First-principles data

Ga2BP3 [P3m1], (11-20) surface, 7.3 Å film by DFT (PBEsol) => IP 5.40 eV
Al4Se3SCl4 [P3m1] by PET-MAD-S 1.6+D3(BJ) (machine-learned potential) => volume 25.0 A^3/atom